DFT results

compound, symmetry, case, theory, remark, ⁴⁷Ti anisotropic hyperfine coupling b (A∥ = a + 2b) [MHz]
HfZrO4, Pc, "Ti on Hf's site next to Y on Hf's site, polar orthorhombic phase, Hf and Zr in alternate (001) planes, charge 0, spin 1/2, about C1 symmetry, nucleus: Ti with 7 O at 1.87 to 2.35 Å, part of the defect, 2.14 Å from the atom with the most spin", PBEsol on HSE06 geometries, "transition-metal guests' couplings missed their lab check; a lower, rearranged state exists; the orbital term is left out, and may be large", 0.01
HfSiO4, I41/amd, "F on O's site next to Ti on Hf's site, charge -1, spin 1, about Cs symmetry, nucleus: Ti with 7 O at 2.11 to 2.36 Å, part of the defect and with the most spin", HSE, "transition-metal guests' couplings missed their lab check; the orbital term is left out, and may be large", -4.99
wurtzite AlN, P63mc, "Mg on Al's site next to Ti on Al's site, charge -1, spin 1/2, about Cs symmetry, nucleus: Ti with 4 N at 1.90 to 2.09 Å, part of the defect and with the most spin", PBEsol on HSE06 geometries, "transition-metal guests' couplings missed their lab check; the orbital term is left out, and may be large", 13.7